DFT results

formula & space group & method & result \\
\hline
NbRu$_2$Ta$_6$ & #12 & r2SCAN & mean atomic volume 17 Å³ per atom \\
BiCa$_2$O$_6$Rh & #14 & r2SCAN & 44 component of the elastic stiffness tensor in Voigt notation 71.2 GPa; 55 component of the elastic stiffness tensor in Voigt notation 47.6 GPa; 66 component of the elastic stiffness tensor in Voigt notation 78.1 GPa; 15 component of the elastic stiffness tensor in Voigt notation -4.7 GPa; 25 component of the elastic stiffness tensor in Voigt notation 3.5 GPa; 35 component of the elastic stiffness tensor in Voigt notation 9.4 GPa \\